Computed values

## Zn5Ni24FeO30 [C2/m, no. 12]
r2SCAN+U results
highest magnetic moment on any atom: 3.41 μ_B
magnetisation μ0M: 0.08 T
energy of the lowest non-ferromagnetic order relative to the ferromagnetic state: -84 meV per magnetic atom

## HfFe2Be3 [P6/mmm, no. 191]
r2SCAN results
magnetic moment: 0.00 Bohr magnetons per atom

## LiTiTa2N4 [P-3m1]
r2SCAN results
mass density: 9.69 g/cc
E_compound − E_competing phases: 146 meV per atom
E_coh per atom: 6.50 eV/atom
DOS(EF): 0.39 per eV per atom

## Ba2Ga6Sn9Sb2(210) surface [F-43m, no. 216]
r2SCAN+rVV10 results
remark: perhaps lowered by a distortion
surface energy per unit area: 0.73 J/m²

## SnGe2S5 [R3m]
r2SCAN+rVV10 results
theoretical band gap: 1.64 eV

## Ba2Sc3Sn2O2(107) surface [I4/mmm, no. 139]
r2SCAN results
surface energy per unit area: 0.76 J/m²

## Zn4(NH2)(OH)2F5 [Pm, no. 6]
HSE06 results
formation energy: -1.65 eV/atom

## Pt4Ge2SiB [P21]
PBEsol results
magnetic moment: 0.00 Bohr magnetons per atom

## ZnPdF6 [R-3]
r2SCAN+rVV10 results
magnetic moment: 0.00 Bohr magnetons per atom

## BiSb [R3m]
r2SCAN+rVV10 results
formation energy: -0.01 eV/atom

## magnesium indium telluride (MgIn2Te4) [P-42c, no. 112]
r2SCAN+rVV10 results
elongation of the Wulff shape: 1.05
flatness of the crystal's equilibrium form: 1
Wulff-shape surface energy Σγ_hkl A_hkl/ΣA_hkl: 0.47 J/m²
formation energy of a 5 nm nanoparticle: -0.469 eV/atom
equilibrium crystal shape (ECS) sphericity Ψ: 0.93

## Ta36AuSi17C18 [R3m, no. 160]
r2SCAN results
average volume per atom: 13.8 Å3/atom

## Ni3Pt2Ga10 [R-3m]
r2SCAN results
compression modulus: 126 GPa

## inverse perovskite Sr3PbN
r2SCAN results
average volume per atom: 29.0 Å3/atom

## Cu16Mg7PtSi8Se24S8(11-1) surface [Cm, no. 8]
r2SCAN results
surface energy per unit area: 0.47 J/m²

## WCoSi [Pnma, no. 62]
r2SCAN results
average volume per atom: 12.3 Å3/atom

## Li2HoYTe4 [P-3m1, no. 164]
the study of doping limits (r2SCAN+rVV10, against HSE06's band edges) results
upper limit of the Fermi level under n-type doping, measured down from the CBM: -0.54 eV
p-type dopability limit above the valence band edge: 0.01 eV

## tsumoite (bismuth monotelluride)
r2SCAN+D4 results
magnetic moment: 0.00 Bohr magnetons per atom

## Gd2YMg2Si3O11N [I-4, no. 82]
HSE06 results
theoretical Eg (direct): 3.55 eV
theoretical band gap with SOC: 3.55 eV

## Mn5Fe5Ga2 [C2/m, no. 12]
r2SCAN results
compression modulus: 118 GPa

## 24R-SiC [R3m]
the study of doping limits (r2SCAN, against HSE06's band edges) results
upper limit of the Fermi level under n-type doping, measured down from the CBM: -1.88 eV
p-type dopability limit above the valence band edge: -0.60 eV
minimum of the electron and hole doping limits: -1.88 eV

## Bi3TiF13 [Cmcm, no. 63]
r2SCAN results
average volume per atom: 15.7 Å3/atom

## Li2Sc2ThZr4N8 [P-3m1, no. 164]
r2SCAN results
magnetic moment: 0.00 Bohr magnetons per atom

## Mn8CoNi3Al4 [P-43m, no. 215]
r2SCAN results
highest magnetic moment on any atom: 3.58 μ_B
magnetisation μ0M: 0.21 T
abs(P(EF)): 3 %
energy of the lowest non-ferromagnetic order relative to the ferromagnetic state: -116 meV per magnetic atom